First-principles data

With r²SCAN, we obtain for Cu2InF6 (Pnnm, No. 58) a magnetic moment on the copper atom of 0.43 Bohr magnetons.
With r²SCAN, we obtain for BaUNi2As2 (P-3m1, No. 164) a magnetic moment on the barium atom of 0.03 Bohr magnetons, a magnetic moment on the uranium atom of 2.00 Bohr magnetons, a magnetic moment on the nickel atom of -0.23 Bohr magnetons and a magnetic moment on the arsenic atom of -0.03 Bohr magnetons.
With r²SCAN+rVV10, we obtain for VSb3Se8 (R-3m, No. 166) a magnetic moment on the vanadium atom of 1.73 Bohr magnetons.
With r²SCAN, we obtain for Ni5Pd (Pmmn, No. 59) a magnetic moment on the palladium atom of 0.27 Bohr magnetons.
Calculations on Fe6ZnGe (P-6m2, No. 187) with r²SCAN yield a magnetic moment on the zinc atom of -0.11 Bohr magnetons and a magnetic moment on the germanium atom of -0.15 Bohr magnetons.
Calculations on VFePt2 (Pmmn, No. 59) with r²SCAN yield a magnetic moment on the vanadium atom of -1.58 Bohr magnetons, a magnetic moment on the iron atom of 3.17 Bohr magnetons and a magnetic moment on the platinum atom of 0.18 Bohr magnetons.
Calculations on CrRu3Ga2 (P4/mmm, No. 123) with r²SCAN yield a magnetic moment on the chromium atom of 2.06 Bohr magnetons.
With r²SCAN+U, we obtain for K2NiZr2F12·6H2O (P21/c, No. 14) a magnetic moment on the nickel atom of 1.74 Bohr magnetons.
With r²SCAN, we obtain for Ra2AmNbO6 (Fm-3m, No. 225) a magnetic moment on the americium atom of 5.27 Bohr magnetons and a magnetic moment on the niobium atom of 0.04 Bohr magnetons.
With r²SCAN, we obtain for Ce2Hf2O5Se2 (I4/mmm, No. 139) a magnetic moment on the cerium atom of 0.96 Bohr magnetons.
Calculations on Na2AgNiO4 (P2/m) with r²SCAN+U yield a magnetic moment on the nickel atom of 1.09 Bohr magnetons.
Calculations on K3CeU3Te8 (R-3m, No. 166) with r²SCAN+rVV10 yield a magnetic moment on the cerium atom of 1.03 Bohr magnetons and a magnetic moment on the uranium atom of 2.58 Bohr magnetons.
With r²SCAN, we obtain for BaNpVO6 (P312, No. 149) a magnetic moment on the neptunium atom of 1.20 Bohr magnetons, a magnetic moment on the vanadium atom of 0.69 Bohr magnetons and a magnetic moment on the oxygen atom of -0.06 Bohr magnetons.
Calculations on La2MgNi2 (Immm) with r²SCAN yield a magnetic moment on the nickel atom of 0.10 Bohr magnetons.
Calculations on KEuPO4 (Pnma) with r²SCAN yield a magnetic moment on the europium atom of 6.80 Bohr magnetons.
Calculations on Sr2NiIr3Ge4 (P-4m2, No. 115) with r²SCAN yield a magnetic moment on the nickel atom of 0.35 Bohr magnetons.
With r²SCAN+U, we obtain for CsAgPuCl6 (P-31c) a magnetic moment on the plutonium atom of 3.89 Bohr magnetons.
Calculations on Ra2EuTeO6 (Fm-3m, No. 225) with r²SCAN yield a magnetic moment on the europium atom of 6.57 Bohr magnetons and a magnetic moment on the tellurium atom of 0.03 Bohr magnetons.
With r²SCAN, we obtain for Ba8Sr6Ni (R-3, No. 148) a magnetic moment on the strontium atom of 0.04 Bohr magnetons and a magnetic moment on the nickel atom of 0.04 Bohr magnetons.
With r²SCAN, we obtain for La4RuAu (C2/c, No. 15) a magnetic moment on the ruthenium atom of 0.04 Bohr magnetons.
With r²SCAN, we obtain for Ti8Mo2Fe (C2/m) a magnetic moment on the molybdenum atom of -0.25 Bohr magnetons and a magnetic moment on the iron atom of -1.26 Bohr magnetons.
Calculations on MoBr3Cl (C2/m) with r²SCAN+U+rVV10 yield a magnetic moment on the molybdenum atom of 1.95 Bohr magnetons.
With r²SCAN+rVV10, we obtain for RbLaPuCl6 (P-31c, No. 163) a magnetic moment on the lanthanum atom of 0.09 Bohr magnetons and a magnetic moment on the plutonium atom of 5.34 Bohr magnetons.
Calculations on NaMgHg2F8 (C2/m, No. 12) with r²SCAN yield a magnetic moment on the mercury atom of 0.17 Bohr magnetons.
With r²SCAN, we obtain for Nb3Fe8Ir (R3m) a magnetic moment on the iridium atom of 0.58 Bohr magnetons.
Calculations on LuNiF6 (C2/m, No. 12) with r²SCAN+U yield a magnetic moment on the nickel atom of 0.93 Bohr magnetons.